r2SCAN meta-GGA gives HfTiMnPd (space group #99) a lowest zone-center optical phonon frequency (negative if imaginary) of 106.9 1/cm.

r²SCAN+D3(BJ) predicts that Hf2TiSe6 (space group #148) (-3% biaxial strain in the (0001) plane) has a lowest zone-center optical phonon frequency (negative if imaginary) of 61.67 1/cm.

HSE06 hybrid DFT predicts that Cs4Zn2SnSi (space group #38) has a lowest zone-center optical phonon frequency (negative if imaginary) of 29.40 1/cm.

r2SCAN meta-GGA predicts that Nb5Zn (space group #189) has a lowest zone-center optical phonon frequency (negative if imaginary) of -89.96 1/cm.

PET-MAD-S 1.6 (machine-learned potential) predicts that Pt3CuAl2 (space group #156) (+1.2% biaxial strain in the (0001) plane) has a lowest zone-center optical phonon frequency (negative if imaginary) of 45.11 1/cm.

DFT (PBEsol) gives SrO2 (strontium dioxide) (space group #71) (+2% uniaxial strain along [100]) a lowest zone-center optical phonon frequency (negative if imaginary) of 172.8 1/cm.

PET-MAD-S 1.6 (machine-learned potential) gives In2AlGaTe4 (space group #121) a lowest zone-center optical phonon frequency (negative if imaginary) of -32.34 1/cm.

r2SCAN meta-GGA gives NaRa2O6Br (space group #225) a lowest zone-center optical phonon frequency (negative if imaginary) of 93.87 1/cm, a mean high-frequency relative permittivity of 3.667, a long-wavelength index of refraction (isotropic average) of 1.915 and a birefringence Δn (ne − no) of 0.000.

DFT-LDA gives β-plumbic oxide (space group #136) (+1.5% uniaxial strain along [100]) (remark: doubtful: the cells may differ in a second way, such as a distortion that only some of them made, so their differences needn't come from the stated change) a lowest zone-center optical phonon frequency (negative if imaginary) of 88.80 1/cm.

HSE06 hybrid DFT predicts that YTlSTe (space group #160) has a lowest zone-center optical phonon frequency (negative if imaginary) of 45.22 1/cm.

r2SCAN meta-GGA gives monoclinic AgCNS (at 12 GPa) a lowest zone-center optical phonon frequency (negative if imaginary) of 25.98 1/cm, a mean high-frequency relative permittivity of 5.804 and a long-wavelength index of refraction (isotropic average) of 2.409.

PET-OMAD-S (machine-learned potential) gives MoTiSiGe3 (space group #5) a lowest zone-center optical phonon frequency (negative if imaginary) of 122.9 1/cm.

PET-OMat-S (machine-learned potential) gives Hf2NbBi (space group #123) a lowest zone-center optical phonon frequency (negative if imaginary) of 90.10 1/cm.

DFT (PBEsol) predicts that CsKRb2Mg4P4 (space group #107) (+1% biaxial strain in the (100) plane) has a lowest zone-center optical phonon frequency (negative if imaginary) of 61.21 1/cm, a mean high-frequency relative permittivity of 6.387 and a long-wavelength index of refraction (isotropic average) of 2.527.

PBE0 gives Cs2K2OAt2 (space group I4/mmm) a lowest zone-center optical phonon frequency (negative if imaginary) of 27.44 1/cm.

r2SCAN meta-GGA gives InGa5Sb6 (space group #156) (-3% biaxial strain in the (10-10) plane, other dimensions held) a lowest zone-center optical phonon frequency (negative if imaginary) of 24.18 1/cm.